Computed values

* tetragonal strontium zirconium trioxide (P4mm, no. 99): r²SCAN ΔE_f -3.5 eV per atom [measured: SrZrO3 (Pnma): formation enthalpy = -1778.2 kJ/mol, or -3.686 eV/atom (298 K)]
* Cs3Ta2AsS11 (P21/c): r²SCAN+rVV10 ΔE_f -1.0 eV per atom
* rhombohedral cupric hydrogen phosphate (R-3, no. 148): r²SCAN+U ΔE_f -1.7 eV per atom
* monoclinic intermetallic Fe5Pd2Pt5 (C2/m, no. 12): r²SCAN ΔE_f -0.2 eV per atom
* trigonal rubidium silver plutonium bromide RbAgPuBr6 (P-31c, no. 163): r²SCAN+rVV10 ΔE_f -1.4 eV per atom
* ThTeO5 (C2/c): r²SCAN ΔE_f -2.4 eV per atom
* monoclinic silver copper cobalt oxide Ag2CuCoO4 (P2/m, no. 10): r²SCAN+U ΔE_f -0.8 eV per atom
* Cs2RbCo(CN)6 (P21/c): r²SCAN ΔE_f -0.2 eV per atom
* monoclinic calcium bismuth palladium oxide Ca2BiPdO6 (P2_1/c, no. 14): r²SCAN ΔE_f -1.8 eV per atom
* triclinic KV2(P2O7)2 (P-1, no. 2): r²SCAN+U ΔE_f -2.5 eV per atom
* tetragonal hafnium rhodium palladium boride Hf2Rh4Pd2B (I4/mmm, no. 139): r²SCAN ΔE_f -0.9 eV per atom
* Zr3Zn2 (P42/mnm): r²SCAN ΔE_f -0.2 eV per atom